compound & space group & system & functional & electron affinity [eV] \\
\hline
CdInAlO4 & R3m & (11-20) surface, 8.3 Å film & GGA-PBEsol & 4.68 \\